First-principles data

r2SCAN gives Ag migration by the interstitial mechanism in VN (P-6m2) a silver Bader net charge in the minimum-energy state of 0.35 e, a magnetic moment of Ag in the lowest-energy state of 0 μ_B, a relaxation volume in the lowest-energy state of 24.6 Å^3, a shortest Ag–N interatomic distance in the most stable configuration of 1.98 Å and a shortest Ag–V interatomic distance in the most stable configuration of 2.18 Å. r2SCAN predicts that silver interstitial in amorphous Al2O3 (net charge +1, mean of the cells) (remark: a learned potential made the glass) has a Bader charge of Ag at the migration saddle point of 0.50 e, a total magnetic moment at the transition state of migration of 0.0 μ_B, an Ag nearest-neighbor distance at the top of the migration barrier of 2.09 Å and a saddle-point strain energy of the amorphous network during migration of 2.08 eV. r2SCAN on r2SCAN+rVV10 geometries gives a surface Ag atom (bonded to 9 Ag, and to Mo of the adsorbate; 0.1 Å below the adsorbate-free surface's top heavy atom) beside the adsorbed product of the step MoO2Cl2 → MoO2Cl* + Cl* on Ag(111) (clean surface) (adsorbate coverage of 0.87 per nm²) (remark: the product may have lower forms) a ground-state Bader charge of Ag of -0.15 e and a final-state partial charge on Ag from Bader analysis, including the charge of the core hole of 0.25 e. r2SCAN gives vacancy-mediated Ag diffusion in NbC (No. 225) (on the Nb sublattice, in a pair with one Nb vacancy) a Bader charge on Ag at the saddle point of -0.09 e, a local magnetic moment on Ag in the transition state of 0 μ_B, a defect relaxation volume in the saddle-point configuration of 5.7 Å^3, a minimum Ag-C distance at the transition state of 2.39 Å and a minimum Ag-Nb distance at the transition state of 2.79 Å. r2SCAN gives a single Ag atom inserted into an amorphous SiN:H network with 20 at.% H (for q = +1, averaged over cells with only the lowest-energy site of each counted) (remark: the glass is a bond-switching model; the guest binds to a flaw of the glass in some cells) an Ag Bader charge of 0.56 e and a net magnetic moment (spin) of 0.0 μ_B.